DFT results

Li7LaGe2 (R-3m) / r2SCAN+rVV10 / K0 28 GPa / shear modulus of elasticity 18 GPa / tensile modulus 44 GPa
Rb5Co2O7 (Cmce, no. 64) / r2SCAN+U / K0 22 GPa / shear modulus of elasticity 8 GPa / tensile modulus 22 GPa